First-principles data

When initially bare monoclinic HfO2(-111), after adsorbing 5.3 HF per nm² (1.31 nm² cell) is calculated with r²SCAN+rVV10 (remark: a rebuilt layer, which a real surface needn't reach), the number of cleaved back bonds in the supercell is 6. When a missing O atom near the interface of noncrystalline Al₂O₃ with the β-Ga₂O₃(-201) surface (3.1 Å from interface 1 in a-Al₂O₃, coordinated by 3 Al) is calculated with HSE (remark: one site in one model; one charge is only metastable; a lower structure may be missing; this method missed its lab check), the (+2/+1) defect level above E_V of β-Ga₂O₃ is 5.17 eV, the transition level below conduction band of β-Ga2O3 (+2/+1) is -0.98 eV, the trap energy E_T − E_V for the +2/+1 transition, with respect to the a-Al₂O₃ valence band is 4.49 eV, the separation between the amorphous Al₂O₃ conduction-band edge and the +2/+1 trap level, E_C − E_t is 0.95 eV, the (+2/0) defect level above E_V of β-Ga₂O₃ is 4.73 eV and the transition level below conduction band of β-Ga2O3 (+2/0) is -0.54 eV.